According to rev-vdW-DF2, Ti(CH3CH(CH3)OH)(CH3CH(CH3)O)(NH2) adsorbed on N/Ti-terminated TiN(100) has a d(Ti_ads–N_surf), shortest of 1.92 Å, a nearest-neighbour distance from adsorbate Ti to surface Ti of 2.82 Å, a d(O_ads–Ti_surf), shortest of 2.17 Å, a d(N_ads–Ti_surf), shortest of 2.22 Å, a C–C bond distance in the adsorbate of 1.52 Å and a max. Ti-O bond length (adsorbate) of 2.20 Å.